Na₂CdSiSeS₃ (P2) by PBEsol => V/N 21.1 Å³ per atom
MoAsP (Pca2₁) by r²SCAN => density of states N(E) averaged over approximately EF ± 0.4 eV 0.223 states/eV per atom